First-principles data

At the DFT (r2SCAN) level, the Hf₂N₂Po (100) surface in C2/c (remark: may be polar) shows a surface energy of 1.2 J m⁻².
At the hybrid DFT (HSE06) level, dimorphite (tetraarsenic trisulfide) shows a computed minimum vertical gap between the valence and conduction bands of 2.86 eV.
At the DFT (r2SCAN) level, RuTeSe in P2₁3 shows a formation energy from the elements of -0.5 eV atom⁻¹.
At the DFT (r2SCAN) level, Pd₂CuB in Cmcm shows a mean atomic volume of 12 Å^3/atom.
According to DFT (r2SCAN), the MnFe₅Si₄ (101̄7) surface in R3̄m has a surface energy of 2.2 J m⁻².
According to r2SCAN+rVV10, Cs₂HgSnS₄ in P2₁/c has a formation energy from the elements of -0.9 eV atom⁻¹.
At the DFT (r2SCAN) level, Sc₂Te₂Se in P6₃/mmc shows a net magnetic moment μ of 0.0 μ_B/atom.
According to vdW-DF-cx, Rb₂La₂S₃ in R3̄m has a mean atomic volume of 34 Å^3/atom.
At the DFT (r2SCAN) level, the MgCdPN₃ (110) surface in Pna2₁ shows a surface energy of 1.6 J m⁻².
At the r2SCAN+rVV10 level, KNaIr₄Zn₂Ge₄ in P4mm shows a K_0 of 54 GPa.
According to r2SCAN+rVV10, with faces that a learned potential relaxed and DFT didn't, SrBi₂O₄ in P2₁/m has a nanoparticle formation energy ΔE_f at a size of 5 nm, using slab models relaxed only with a machine-learned interatomic potential of -1.765 eV atom⁻¹.
At the DFT (r2SCAN) level, Mn₂Co₃IrSi₂ in Pn3̄m shows a net magnetic moment μ of 1.2 μ_B/atom.